r2SCAN+D3(BJ) predicts that Pd₂GeS₆ (space group C2/m, No. 12) has a harmonic average of the effective mass of holes over crystal directions of 1.111 m0 and a median energy of optical transitions of 2.631 eV.
LDA predicts that C₃H₆MoN₂O₆ (space group P2₁/m, No. 11) (1.5 GPa) (remark: doubtful) has a harmonic average of the effective mass of holes over crystal directions of 5.762 m0.